DFT results

Formula, Space group, Functional, Remark, Heat of formation [eV/atom]
GaPOSe2S, P1, PBEsol, -, -0.72
V2ZrS3Se3, P3m1, r2SCAN, doubtful: it includes the strain energy of another functional's geometry, -1.08
ordered Zn0.5Cd0.5Al0.5Ga1.5O4, P-1, MACE-MPA-0 (machine-learned potential), -, -1.96
Cr3Si-type PtNb3, -, HSE06, doubtful: it includes the strain energy of another functional's geometry, -0.51
LiSbO2, C2/c, PBEsol, -, -1.62
Ni4PtPdFe2B4, Amm2, r2SCAN, -, -0.14
Sc6InAlN8, R3m, PBEsol, -, -1.65
Nb4AlSiN2, P-6m2, PET-MAD-S 1.6 (machine-learned potential), -, -0.81
TaCa2N3, C2/c, r2SCAN, -, -1.47
TiPtAu2, Cmcm, PBEsol, -, -0.47
Cu3NbTi4, P4/mmm, MACE-MPA-0 (machine-learned potential), -, -0.03
Al5InP6, P3m1, PET-OMat-S (machine-learned potential), -, -0.54
BaCuInSn, R3m, PBEsol, -, -0.34
PtNa2S2, Immm, r2SCAN+SOC, -, -1.02
SnGaAuS4, I-4, r2SCAN+SOC, -, -0.46
InZn3La, I4mm, optB88-vdW, -, -0.34